Computed values

At the GLLB-SC level, CH3GeNO (Pnma) (at 6 GPa) shows a calculated band gap of 7.78 eV. According to GGA-PBEsol, Al4NP2As (Pmm2) has a calculated band gap of 0.78 eV.